crystal; space group; functional; result
ordered CaMg0.5Zn1.5Si2; P-4m2; DFT (r2SCAN); "unscreened Drude plasma frequency ħω_p 4.63 eV; minimum Drude plasma frequency over polarization directions 1.65 eV; lowest plasmon energy ħω_pl 14.14 eV; percentage of solar radiation absorbed by an opaque slab 47 %; visible light transmittance of a 10 nm film 22 %; width of the hyperbolic frequency range 0.50 eV"
Ca2MgO3; Immm; DFT (r2SCAN); "hydrostatic pressure coefficient of the energy gap -1.9 meV/GPa; theoretical band-gap deformation potential dE_g/d ln V 0.24 eV; modulus of hydrostatic compression 127 GPa"
K2Fe2O(C2O4)2Cl2·4H2O; Fdd2; r2SCAN+U+rVV10; ⟨μ_spin(Fe)⟩ including induced moments 5 μB
CuPt2; Cmcm; DFT (r2SCAN); "orbital-resolved DOS at EF for Pt 5d (eV⁻¹ per Pt atom) 0.73; orbital-resolved DOS at EF for Cu 3d (eV⁻¹ per Cu atom) 0.32"
GaCuSrF6; C2; DFT (r2SCAN); electron effective mass m* 0.64 m_0
Cs3AsSe4; Pnma; r2SCAN+rVV10; "electron effective mass along [010] 0.60 m_0; electron effective mass along the c axis 2.4 m_0; me*[100] 2.8 m_0"
ordered Pd2Ge0.5Si0.5; Pnma; DFT (r2SCAN); "mean net atomic charge of Pd from Bader analysis -0.31 e; mean net atomic charge of Ge from Bader analysis 0.41 e; mean net atomic charge of Si from Bader analysis 0.83 e"
Pd6HoNaO8; Pm-3; DFT (r2SCAN); "percentage of solar radiation absorbed by an opaque slab 62 %; visible light transmittance of a 10 nm film 47 %; mean imaginary dielectric constant ε₂ due to interband transitions at wavelengths of 800 to 2500 nm 9.7"
SnZnRh; P4/nmm; DFT (r2SCAN); "average QTAIM atomic volume of Rh 18.8 Å³; average QTAIM atomic volume of Zn 13.2 Å³; average QTAIM atomic volume of Sn 18.4 Å³"
Bi2Sc2K2S; I4/mmm; r2SCAN+rVV10; "unscreened plasma frequency 1.44 eV; root-mean-square Fermi velocity 3.79 ×10⁵ m/s; electrical resistivity times electron MFP 93.2 ×10⁻¹⁶ Ω m²; lowest Drude plasma frequency 1.25 eV; maximum plasma frequency 1.53 eV; ρ × λ (best axis) 86.7 ×10⁻¹⁶ Ω m²"
AlCrMn2; P4/mmm; DFT (r2SCAN); "average QTAIM atomic volume of Mn 15.1 Å³; average QTAIM atomic volume of Cr 13.5 Å³; average QTAIM atomic volume of Al 13.5 Å³"
Ru5Zr4Sc; P4/mmm; DFT (r2SCAN); "unscreened plasma frequency 4.54 eV; root-mean-square Fermi velocity 7.08 ×10⁵ m/s; electrical resistivity times electron MFP 18.0 ×10⁻¹⁶ Ω m²; lowest Drude plasma frequency 4.01 eV; maximum plasma frequency 4.78 eV; ρ × λ (best axis) 16.0 ×10⁻¹⁶ Ω m²"
C13H15FN2O2; C2/c; r2SCAN+rVV10; "2p orbital population per N atom (occupied states) 3.8; normalized first moment of the occupied N 2p projected density of states about the VBM -6.12 eV; 2p orbital population per F atom (occupied states) 5.7; normalized first moment of the occupied F 2p projected density of states about the VBM -3.42 eV"
Li3Mg4Cu; P4/mmm; DFT (r2SCAN); "C_abs/V of a small sphere in water (400–700 nm) 16 μm²/μm³; C_abs/V of a small sphere in water (700–1350 nm) 5.0 μm²/μm³"
Pd9SnSb2; P4/mmm; DFT (r2SCAN); "ε2^inter(3 eV) 11; ε2^inter(5 eV) 6.8"
Na6Br5Cl; C2/m; r2SCAN+rVV10 shifted to the HSE06 gap; "photon energy hν at the 1 per micron onset of direct absorption 5.59 eV; theoretical excess of the optical onset over the energy gap 0.02 eV; photon energy hν at the 10 per micron onset of direct absorption 6.38 eV; α_direct at λ = 589 nm 0.00 per μm; ideal PCE at 0.5 μm absorber thickness (direct transitions only) 0.0 %"